{"compound": "AgAu2Bi", "space_group": "F-43m", "method": "PBE+D3(BJ)", "calculated band-gap energy [eV]": 0.0}
{"compound": "CeMg", "space_group": "Pm-3m", "system": "+2.4% strain along [001], no Poisson relaxation", "method": "DFT (PBEsol)", "calculated band-gap energy [eV]": 0.0, "experiment": "unstrained CeMg (CsCl type, Pm-3m): band gap = 0 eV (a metal, no gap)"}
{"compound": "Bi3SbTe6", "system": "ultrathin sheet, biaxial in-plane strain ε = -1.2%", "method": "DFT (PBE)", "ionisation energy [eV]": 5.1}
{"compound": "Co2Ge2IrPd", "space_group": "P-6m2", "method": "DFT (PBE)", "cell volume per atom [Å^3/atom]": 14}